First-principles data

Q: What does HSE03 give for the (110) surface of Co2Pt2NiAl (P4mm) (5.7 Å film)?
A: The magnetization M is 0.89 μ_B/atom.

Q: What does DFT-LDA give for HfZr3S8 (P2/m, No. 10) (remark: doubtful)?
A: The electron band mass is 0.60 m₀.

Task: estimate the DFT (PBEsol) result for the (11-20) surface of Mg4ZnSe5 (R3m) (6.2 Å film).
Answer: ionization energy 5.92 eV

Q: What does DFT (r2SCAN) give for a neutral Hf vacancy in HfTi3Si4 (Pmc21) (32-atom cell)?
A: The avg. 1NN radial relaxation around the defect (+ outward, − inward) is -0.119 angstrom and the maximum atomic displacement in the host lattice is 0.158 angstrom.

Q: What does DFT (PBEsol) give for neutral Ni on the Ti site (Ni_Ti) in TiNi2Al (P63/mmc, No. 194) (32-atom supercell)?
A: The density of states within about 0.4 eV of the Fermi energy is 0.691 states/eV per atom.

Task: estimate the r2SCAN+D3(BJ) result for Se on the I site (Se_I) (site 2 of 3) in Ta3TeI7 (P63mc, No. 186) (sublattice concentration 1/28).
Answer: cell length a 7.615 angstrom, c-axis length 13.98 angstrom, average of the 2 shortest interatomic distances from the doping site 2.474 angstrom and relative change in mean atomic volume -0.549 %

Task: estimate the PET-OMat-S (machine-learned potential) result for FeCoPt2 (Pmmm).
Answer: lowest Γ-point phonon frequency excluding acoustic modes (imaginary reported as negative) 96.08 cm-1

Q: What does DFT (r2SCAN) give for the (100) surface plane of Zr2Al3 (Fdd2, No. 43) (film thickness 4.8 Å)?
A: The work function Φ is 3.85 eV.